First-principles data

According to r²SCAN+rVV10, the reaction GaCl(g) + H* → GaHCl* (insertion in a surface bond) at a surface N atom on hydrogen-terminated GaN(000-1) surface (75% H coverage of the top-layer atoms, lateral cell area 1.05 nm²) has a length of the new Ga-N bond in the product of 2.03 Å and a length of the new Ga-H bond in the product of 1.55 Å. At the r²SCAN+rVV10 level, the reaction Ga(CH3)3(g) → Ga(CH3)2* + CH3* (dissociative adsorption; Ga(CH3)2 goes to the N atom and CH3 to the Ga atom) at two bonded surface atoms (bare Ga and bare N) on bare GaN(10-10) slab with one Sc replacing the nearest like top-layer atom that is not bonded to the active site (1.32 nm² supercell) shows a length of the new Ga-N bond in the product of 1.90 Å and a length of the new C-Ga bond in the product of 2.00 Å.